{"formula": "ZrGaSn", "sg": "Cmmm", "xc": "DFT (r2SCAN)", "formation energy [eV/atom]": -0.47}
{"formula": "monoclinic SmTiO3Cl", "sg": "C2/m", "xc": "DFT (r2SCAN)", "depth of the self-trapped hole's level [eV]": 2.16, "hole self-trapping energy [eV]": 0.83}